[DFT-HSE06] c-elemental silicon, (Se_Si + Sn_Si) complex, charge +1, spin 1/2, about C3v symmetry, nucleus: Si with 4 Si at 2.35 to 2.36 Å, 5.81 Å from the atom with the most spin, mean of 3 alike (remark: probably depends on the cell's size; the isotropic part lacks core polarization): isotropic ²⁹Si hyperfine coupling a = -14.0 MHz, axial ²⁹Si hyperfine coupling b (A∥ = a + 2b) = -0.36 MHz
[DFT-HSE06] 3C-SiC (F-43m), Mo on Si's site, 3C polytype, charge 0, spin 1, about Td symmetry, nucleus: Si with 4 C at 1.89 Å, 4.36 Å from the atom with the most spin, mean of 6 alike (remark: the isotropic part lacks core polarization): isotropic ²⁹Si hyperfine coupling a = -0.83 MHz, axial ²⁹Si hyperfine coupling b (A∥ = a + 2b) = -0.19 MHz
[DFT-HSE06] sinoite (disilicon dinitride oxide), (B_Si + P_Si) complex, charge -1, spin 1/2, about C1 symmetry, nucleus: Si with 1 O at 1.63 Å and 3 N at 1.71 to 1.73 Å, 4.65 Å from the atom with the most spin (remark: this charge is never the stable one; the isotropic part lacks core polarization): isotropic ²⁹Si hyperfine coupling a = -13.8 MHz, axial ²⁹Si hyperfine coupling b (A∥ = a + 2b) = -1.36 MHz
[PBEsol on HSE06 geometries] β-trisilicon tetranitride, (C_Si + Ge_Si) complex, charge +1, spin 1/2, about C1 symmetry, nucleus: Si with 4 N at 1.72 to 1.74 Å, 3.34 Å from the atom with the most spin (remark: the isotropic part lacks core polarization): isotropic ²⁹Si hyperfine coupling a = 4.04 MHz, axial ²⁹Si hyperfine coupling b (A∥ = a + 2b) = -0.56 MHz
[r²SCAN on HSE06 geometries] zinc-blende SiGe (F-43m), P on Ge's site next to interstitial O, an ordered alloy, charge 0, spin 1/2, about Cs symmetry, nucleus: Si with 1 P at 2.32 Å and 3 Ge at 2.37 to 2.41 Å, 2.32 Å from the atom with the most spin, mean of 2 alike (remark: this charge is never the stable one; probably depends on the cell's size; sensitive to the k-mesh; the isotropic part lacks core polarization): isotropic ²⁹Si hyperfine coupling a = -67.4 MHz, axial ²⁹Si hyperfine coupling b (A∥ = a + 2b) = -5.88 MHz